Computed values

Task: estimate the DFT (PBEsol) result for Mg3LuAl2N3O3 in No. 12 (remark: doubtful).
Answer: directionally averaged hole effective mass (harmonic mean) 0.447 mₑ